- rhombohedral CuAlO2(01-12)/cubic SrTiO3(110) heterojunction: r²SCAN+rVV10 with HSE06 band edges valence band step from SrTiO3 to CuAlO2 1.97 eV, conduction band step from SrTiO3 to CuAlO2 2.13 eV
- zinc-blende ZnTe(110)/monoclinic MnPS3(001) heterojunction: r²SCAN+rVV10 with HSE06 band edges valence band step from MnPS3 to ZnTe 1.38 eV, conduction band step from MnPS3 to ZnTe 0.432 eV
- Fm-3m NaF(100) on I4/mmm La2O2Te(101): r²SCAN+rVV10 with HSE06 band edges valence band step from La2O2Te to NaF -5.28 eV, conduction band step from La2O2Te to NaF 0.937 eV
- orthorhombic LaYO3(100)/tetragonal AgAlS2(101) heterojunction: r²SCAN+rVV10 with HSE06 band edges valence band step from AgAlS2 to LaYO3 -1.54 eV, conduction band step from AgAlS2 to LaYO3 1.63 eV
- cubic Li2Te(111)/cubic CdS(110) heterojunction: r²SCAN+rVV10 with HSE06 band edges valence band step from CdS to Li2Te 0.513 eV, conduction band step from CdS to Li2Te 1.32 eV
- cubic Ge(111)/cubic ZrO2(111) heterojunction: r²SCAN+rVV10 with HSE06 band edges valence band step from ZrO2 to Ge 4.23 eV, conduction band step from ZrO2 to Ge -0.0897 eV [lab value: the interface of Ge with ZrO2: valence band offset 3.36 eV (Ge's edge is the higher, PLD film, XPS), conduction band offset 1.79 eV (ZrO2's edge is the higher, film, oxide grown by PLD, XPS)]
- Cmcm TlI(010) on P-6m2 InSe(0001): r²SCAN+rVV10 with HSE06 band edges valence band step from InSe to TlI 0.225 eV, conduction band step from InSe to TlI 1.37 eV
- rhombohedral RbLuO2(0001)/rhombohedral RbDyO2(0001) heterojunction, lattice match 2: r²SCAN+rVV10 with HSE06 band edges (remark: 4f levels left out) valence band step from RbDyO2 to RbLuO2 0.0154 eV, conduction band step from RbDyO2 to RbLuO2 0.149 eV
- cubic KBr(100)/trigonal AgScSe2(10-10) heterojunction: r²SCAN+rVV10 with HSE06 band edges valence band step from AgScSe2 to KBr -1.89 eV, conduction band step from AgScSe2 to KBr 2.27 eV
- orthorhombic MoO3(100)/hexagonal GaN(11-20) heterojunction: r²SCAN+rVV10 with HSE06 band edges valence band step from GaN to MoO3 -1.85 eV, conduction band step from GaN to MoO3 -1.84 eV
- tetragonal LaOF(001)/cubic SiGe(110) heterojunction, lattice match 2: r²SCAN+rVV10 with HSE06 band edges valence band step from SiGe to LaOF -3.04 eV, conduction band step from SiGe to LaOF 2.34 eV
- cubic BaTe(100)/orthorhombic Sr2Ge(100) heterojunction: r²SCAN+rVV10 with HSE06 band edges valence band step from Sr2Ge to BaTe -1.76 eV, conduction band step from Sr2Ge to BaTe -0.496 eV
- cubic SrO(100)/cubic PbTiO3(100) heterojunction: r²SCAN+rVV10 with HSE06 band edges valence band step from PbTiO3 to SrO -0.308 eV, conduction band step from PbTiO3 to SrO 1.76 eV
- cubic SrTiO3(100)/cubic KZnF3(100) heterojunction: r²SCAN+rVV10 with HSE06 band edges valence band step from KZnF3 to SrTiO3 2.28 eV, conduction band step from KZnF3 to SrTiO3 -0.763 eV
- P42/mnm ZnF2(101) on R-3 La4Ti3O12(01-12), fit 2: r²SCAN+rVV10 with HSE06 band edges valence band step from La4Ti3O12 to ZnF2 -1.45 eV, conduction band step from La4Ti3O12 to ZnF2 0.209 eV
- cubic Rb2TeCl6(111)/cubic Cs2PtCl6(111) heterojunction: r²SCAN+rVV10 with HSE06 band edges valence band step from Cs2PtCl6 to Rb2TeCl6 1.03 eV, conduction band step from Cs2PtCl6 to Rb2TeCl6 0.949 eV
- Fm-3m KCl(100) on F-43m ZnTe(100): r²SCAN+rVV10 with HSE06 band edges valence band step from ZnTe to KCl -3.28 eV, conduction band step from ZnTe to KCl 1.28 eV
- β-PbF2(111)/SnSe(100) [Pnma] heterojunction: r²SCAN+rVV10 with HSE06 band edges valence band step from SnSe to PbF2 -3.02 eV, conduction band step from SnSe to PbF2 1.42 eV
- cubic La2O3(110)/cubic SrTiO3(110) heterojunction: r²SCAN+rVV10 with HSE06 band edges valence band step from SrTiO3 to La2O3 -0.121 eV, conduction band step from SrTiO3 to La2O3 1.45 eV
- cubic ZrO2(110)/brownmillerite-type Ca2Al2O5(010) heterojunction: r²SCAN+rVV10 with HSE06 band edges valence band step from Ca2Al2O5 to ZrO2 -0.364 eV, conduction band step from Ca2Al2O5 to ZrO2 -0.658 eV
- cubic BaF2(111)/trigonal SrMg2As2(0001) heterojunction, lattice match 2: r²SCAN+rVV10 with HSE06 band edges valence band step from SrMg2As2 to BaF2 -6.01 eV, conduction band step from SrMg2As2 to BaF2 0.968 eV
- P4/nmm SmSF(001) on Pmc21 ScAlN2(010) [wurtzite (10-10)]: r²SCAN+rVV10 with HSE06 band edges (remark: 4f levels left out) valence band step from ScAlN2 to SmSF -0.496 eV, conduction band step from ScAlN2 to SmSF -2.67 eV
- SiC(110) [F-43m]/hexagonal BaAgSb(11-20) heterojunction: r²SCAN+rVV10 with HSE06 band edges valence band step from BaAgSb to SiC -1.28 eV, conduction band step from BaAgSb to SiC 0.589 eV
- Cmce Ba5Sb4(100) on Fm-3m KCl(100), fit 2: r²SCAN+rVV10 with HSE06 band edges valence band step from KCl to Ba5Sb4 4.72 eV, conduction band step from KCl to Ba5Sb4 -1.16 eV
- R-3m Sb2Te2Se(0001) on F-43m CdSe(111)A: r²SCAN+rVV10 with HSE06 band edges valence band step from CdSe to Sb2Te2Se 0.320 eV, conduction band step from CdSe to Sb2Te2Se -0.863 eV
- cubic NaCl(100)/tetragonal ZnSnP2(100) heterojunction: r²SCAN+rVV10 with HSE06 band edges valence band step from ZnSnP2 to NaCl -2.07 eV, conduction band step from ZnSnP2 to NaCl 2.90 eV
- pyroxene-type BiGaO3(100)/ferroelectric orthorhombic HfO2(100) heterojunction: r²SCAN+rVV10 with HSE06 band edges valence band step from HfO2 to BiGaO3 0.967 eV, conduction band step from HfO2 to BiGaO3 -2.13 eV
- rhombohedral Al2O3(0001)/rock-salt TbN(100) heterojunction, lattice match 2: r²SCAN+rVV10 with HSE06 band edges (remark: 4f levels left out) valence band step from TbN to Al2O3 -4.07 eV, conduction band step from TbN to Al2O3 3.40 eV
- cubic Ar(110)/orthorhombic Y3TaO7(100) heterojunction, lattice match 3: r²SCAN+rVV10 with HSE06 band edges valence band step from Y3TaO7 to Ar -5.53 eV, conduction band step from Y3TaO7 to Ar -0.189 eV
- c-BN(110)/InSe(0001) [P6_3/mmc] heterojunction: r²SCAN+rVV10 with HSE06 band edges valence band step from InSe to BN -2.08 eV, conduction band step from InSe to BN 2.59 eV
- Fd-3m Ca2Ta2O7(100) on P42/nmc ZrO2(001): r²SCAN+rVV10 with HSE06 band edges valence band step from ZrO2 to Ca2Ta2O7 3.01 eV, conduction band step from ZrO2 to Ca2Ta2O7 1.03 eV
- trigonal MgCl2(0001)/cubic KHgF3(110) heterojunction: r²SCAN+rVV10 with HSE06 band edges valence band step from KHgF3 to MgCl2 -2.12 eV, conduction band step from KHgF3 to MgCl2 2.72 eV